Simulation summary

1. GaSb in F-43m, interstitial Zn at the Ga core of the 90° Shockley partial, Burgers vector 1/6⟨112⟩, line along ⟨110⟩, glide plane (111), core structure: glide set, with the double-period reconstruction, one defect per 17.3 Å of line: DFT (r2SCAN) nearest-neighbour distance of Zn in the bulk, charge state 0 2.57 angstrom, net charge on the zinc atom from Löwdin population analysis, for the bulk defect with total charge 0 1.18 e, bulk defect relaxation volume (q = 0) 15.6 Å3
2. p(2×2) asymmetric-dimer phase of bare Ge(100), band of the antisymmetric C-H stretch of CH3 bonded to Si (6 modes per cell) at the reacting site after the step SiMe3(NMe2) → SiMe3* + NMe2*, 1.3 nm² cell: DFT (PBEsol) (remark: the product may have lower forms) average bond length for the stretching mode 1.104 angstrom
3. β-ZrF4(100) decorated with a single ZrF4 unit, reaction Zr* + 4 F* + 2 CH3OH(g) → ZrF2(OCH3)2(g) + 2 HF(g) at the added Zr atom (originally bonded to 6 F), 1.54 nm² cell: ωB97M-V//r²SCAN+rVV10 (remark: r2SCAN+rVV10 missed its lab check on which materials etch) energy of the overall reaction per atom removed 2.83 eV
4. amorphous indium-zinc oxide (2:1 In:Zn), O atom (neighbours In at 2.21 Å (which has 5 O), In at 2.29 Å (5 O), In at 2.31 Å (5 O), In at 2.39 Å (5 O); 1.84 Å from the defect) at an O vacancy (charge +2; the missing O was bonded to 4 In and 1 Zn; nearest metals In at 2.3 Å, In at 2.3 Å, Zn at 2.4 Å, In at 2.4 Å and In at 2.5 Å): r²SCAN with a full core hole (remark: such values missed their lab check; a learned potential made the glass) defect-induced shift of the same atom's O K-edge onset 0.06 eV, shift of the intensity-weighted mean energy of the O K-edge absorption vs. the same atom with the defect absent -0.68 eV
5. carbon (C) in #227, substitutional Ag dopant, net spin 1 μB at charge +2 and 2 μB at charge +1: DFT (r2SCAN) (remark: the spin is unsure; such energies were too low in their lab check) vertical emission energy for radiative electron capture at charge state +2 4.12 eV, vertical excitation energy from the VBM to the defect level, initial charge state +2 0.23 eV
6. reaction Ru(CH2CHCHCH2)(PhEt)* → Ru(CH2CHCCH2)(PhEt)* + H* on Ru(10-15) precovered with 5.9 CO per nm², 1.69 nm² cell, PhEt: ethylbenzene: harmonic transition-state theory on r²SCAN+rVV10//rev-vdW-DF2 (remark: the same calculation in rev-vdW-DF2 missed its lab check on clean surfaces' barriers; any barrier to entering the layer is left out; may be too fast, as any rise to the separated fragments isn't counted) log10 of the reactive sticking coefficient at 300 °C, neglecting site blocking by the layer 0.0
7. amorphous indium gallium zinc oxide with an atomic ratio of In:Ga:Zn = 10:1:1, O atom (bonded to 3 In; 3.77 Å from the defect) at interstitial H (charge -1; as a hydroxyl; nearest metals In at 2.4 Å, In at 2.7 Å, In at 2.8 Å, Ga at 2.9 Å and In at 3.4 Å): HSE06 on r²SCAN geometries (remark: such values missed their lab check; a learned potential made the glass; the structure isn't a minimum in HSE06; it may ionize in a larger cell; metals trap two of the electrons, and in HSE06 such forms are almost never as stable as charge +1; includes a lasting rearrangement of the glass) ¹⁷O QCC (C_Q) 4.49 MHz
8. reaction of Sn(CH3O)3(CH3) with CH3OH to form Sn(CH3O)4 and CH4 in the gas phase: PBE0-D3(BJ)//ωB97X-D3(BJ) reaction enthalpy ΔH_r (298 K) -17.6 kJ mol⁻¹
9. vacant N site close to the coherent, pseudomorphic Al0.25Ga0.75N/GaN(0001) interface, 6.0 Å into the Al0.25Ga0.75N from interface 1, the Ga face, (0001), of GaN against Al0.25Ga0.75N, total charge +1, reaction: the N vacancy + H2 → 2 H on its cations: r²SCAN + transition-state theory with a kT/h prefactor (remark: one path at one site in one model; the H2 is bound to the site; not checked against measurements) log10(k_reverse [s⁻¹]) at 125 °C, incl. ZPE -9.8, log10(k_reverse [s⁻¹]) at 400 °C, incl. ZPE -0.3
10. bare Rh(111), ordered monolayer of the phosphonic acid C12H24F3O3P (R-PO(OH)2 → RPO3H* + ½ H2, R = 12,12,12-trifluorododecyl), 4.02 molecules per nm², 1 per cell: rev-vdW-DF2 total number of gauche linkages in the tails 0 per cell, average number of bonds anchoring the adsorbate to the surface 2 per molecule, mean O_ads–Rh_surf bond length 2.13 angstrom
11. HfO2(001) (monoclinic, aminated, 3.8 bridging NH2 + 3.8 bridging OH per nm²), surface N atom (bonded to 3 H and Hf; 1.0 Å above the adsorbate-free surface's top heavy atom) beside reacted HF (split into F (on Hf) and H (on N)), coverage 0.95 per nm²: r²SCAN+rVV10 (remark: the surface is metastable, as it has a lower form; other products may be lower) d_min(N–H) 1.01 angstrom, longest N–H bond length 1.02 angstrom, nitrogen–hafnium bond length 2.38 angstrom
12. amorphous indium-gallium oxide (1:5 In:Ga), Ga atom (neighbours O at 1.84, 1.85 and 1.97 Å; nearest metal In at 2.99 Å; 2.13 Å from the defect) with the most spin in its sphere at an O vacancy with one H 3.1 Å away (charge 0; as a hydroxyl; the missing O was bonded to 1 In and 2 Ga; the metals nearest to the vacant site are Ga at 1.5 Å, Ga at 1.5 Å, Ga at 3.0 Å, In at 3.0 Å and In at 3.4 Å): LAK on r²SCAN geometries (remark: not checked against measurements; a learned potential made the glass; the isotropic part lacks core polarization; this form is never the stable one in HSE06) isotropic component of the ⁶⁹Ga hyperfine coupling tensor 3954 MHz, principal value of A(⁶⁹Ga) with the smallest magnitude 3861 MHz, ⁶⁹Ga hyperfine tensor eigenvalue of second-largest magnitude 3864 MHz, largest-magnitude principal value of the ⁶⁹Ga hyperfine tensor 4136 MHz
13. rock-salt lead selenide, Pb-site Mn: r²SCAN+rVV10 shortest Mn–Se bond length, q = 0 2.69 angstrom, Δr(Mn) from the lattice site, q = 0 0.03 angstrom
14. (OH + H)/Si0.5Ge0.5(100) (Si–OH and Ge–H on each dimer, alternate sides of the row), F atom (in F5W; bonded to W; accepting an H bond from O; one of 5 alike) of the adsorbed product of the step O-H* + WF6 → O-WF5* + HF, coverage 0.82 per nm²: r²SCAN on r²SCAN+rVV10 geometries (remark: one random arrangement of the alloy; the product may have lower forms) ground-state Bader charge of F -0.66 e, initial-state F 1s CLS range over like atoms (max − min) 0.52 eV
15. dititanium nitride (Ti2N) in #136, interstitial Fe diffusion: RPBE on r²SCAN geometries (remark: not checked against measurements) diffusion barrier along [001] 0.31 eV, upper bound on the barrier to 3D long-range migration, E_m 2.03 eV, formation energy of the highest transition state for Fe migration, referenced to bulk Fe 3.61 eV
16. hydrogen-covered diamond (001) with 2×1 periodicity, neutral S atom on C's site, 1.01 nm² cell: RPBE//r²SCAN+rVV10 (remark: r2SCAN+rVV10 missed its lab check; a carrier lies partly on the slab's underside; its electronic state is in doubt; the dopant has lost some of that site's bonds) E_seg, 9th → 2nd layer (negative if favorable) -5.11 eV, segregation energy from the ninth to the third atomic layer (under a dimer row), negative if favourable -1.51 eV
17. decomposition of surface-bound CH2CNHCH2 to surface-bound CH2CNHCH and hydrogen adatom on Ni(111): harmonic transition-state theory on RPBE//rev-vdW-DF2 200 °C forward rate constant, log10(k/s⁻¹) 8.2, 300 °C forward rate constant, log10(k/s⁻¹) 9.1, 400 °C forward rate constant, log10(k/s⁻¹) 9.8, log10 of the reverse rate coefficient in s⁻¹ per surface site at 300 °C, for unit coverages of the reacting species 7.9
18. amorphous indium gallium zinc oxide with an atomic ratio of In:Ga:Zn = 3:2:1, Ga atom (neighbours O at 1.82, 1.83 and 1.90 Å; H at 1.57 Å; nearest metal In at 3.19 Å; 1.57 Å from the defect) at an O vacancy holding one H (charge -1; as H on metal; the missing O was bonded to 1 In and 2 Ga; nearest metals Ga at 1.8 Å, In at 2.4 Å, Ga at 2.8 Å, In at 3.4 Å and Ga at 3.5 Å): HSE06 on r²SCAN geometries (remark: such values missed their lab check; a learned potential made the glass; it may ionize in a larger cell; metals trap two of the electrons, and in HSE06 such forms are almost never as stable as charge +1) ⁷¹Ga C_Q 17.5 MHz, quadrupole asymmetry parameter η 0.60
19. reaction Ir(CH2CHCH2)(CH2CCH2)* → Ir(CH2CHCH2)* + CH2CCH2* on Si-terminated IrSi(011) (axes b < a < c) precovered with 15.3 Si per nm², 1.57 nm² cell: harmonic transition-state theory on r²SCAN+rVV10//rev-vdW-DF2 (remark: the same calculation in rev-vdW-DF2 missed its lab check on clean surfaces' barriers; the surface itself rearranges; an adsorbed state may be short-lived; the saddle has no imaginary mode on a rigid slab; the layer is metastable; the saddle is mainly another motion than the bond's breaking) log10 of the reverse rate coefficient in s⁻¹ per surface site at 300 °C, for unit coverages of the reacting species -15.5
20. Cd2Cu9Ca in #127, r2SCAN structure: HSE06 + Boltzmann transport with a constant relaxation time (remark: the same calculation in r2SCAN missed its lab check on Hall coefficients for a constant mean free path) ordinary Hall coefficient R_0 at 295 K in a weak field parallel to a (negative for electron-like carriers) -1.44 ×10⁻¹⁰ m³/C, 295 K low-field ordinary Hall coefficient (B along c, electrons negative, holes positive) -1.99 ×10⁻¹⁰ m³/C, direction-averaged ordinary low-field Hall coefficient R_H at 295 K (negative for electrons) -1.62 ×10⁻¹⁰ m³/C
21. AlH(CH3)2* → Al(CH3)2* + H* on I-precovered Al/Sc-terminated Al3Sc(111) (5.2 I/nm²), 1.16 nm² cell: harmonic transition-state theory on r²SCAN+rVV10//rev-vdW-DF2 (remark: the same calculation in rev-vdW-DF2 missed its lab check on clean surfaces' barriers; any barrier to entering the layer is left out) log10 of the reactive sticking coefficient at 300 °C, neglecting site blocking by the layer 0.0
22. reaction IrCp(CO)2* → IrCp(CO)* + CO* on Ir(111) precovered with 1.2 (Cp) per nm², 1.61 nm² cell: rev-vdW-DF2 length of the breaking Ir-C bond in the transition state 3.52 angstrom, magnitude of the TS imaginary frequency with the slab atoms held fixed 178 cm-1, net Bader charge on the adsorbate in the activated complex -0.50 e, ZPE correction to the forward barrier -0.02 eV
23. Si(110):H with one H per top Si, etch step (*Si)(*SiH)2SiI + I(g) → (*SiH)2SiI2 + *Si• (I• breaking the Si-Si back bond), 1.25 nm² cell: transition-state theory on rev-vdW-DF2//r²SCAN+rVV10 (remark: r2SCAN+rVV10 missed its lab check on barriers; semilocal DFT tends to lower or remove radicals' barriers) log10 of the rate constant (s⁻¹) from the adsorbed state at 25 °C 2.2, log10 of the rate constant (s⁻¹) from the adsorbed state at 250 °C 6.8, log10 of the rate constant (s⁻¹) from the adsorbed state at 600 °C 9.3
24. hydroxylated α-cristobalite SiO2(101) (single silanols, 4.9 OH/nm²), band of the N-C stretch of CH3 bonded to N (mixed with the C-C stretch of CH3 bonded to C; one mode per cell) at the reacting site before the step O-Hf(NEtMe)(OH)2* + H2O → O-Hf(OH)3* + HNEtMe (earlier: Hf(NEtMe)4 binds at O-H and loses NEtMe as HNEtMe, then H2O replaces the grafted group's NEtMe with OH, releasing HNEtMe (twice)), 1.6 nm² cell: rev-vdW-DF2 average bond length for the stretching mode 1.462 angstrom